Computed values

Compound  Symmetry  Theory  Theoretical E$_{gap}$ [eV]
ordered InP$_{0.875}$As$_{0.125}$  P3m1  DFT-HSE06  1.16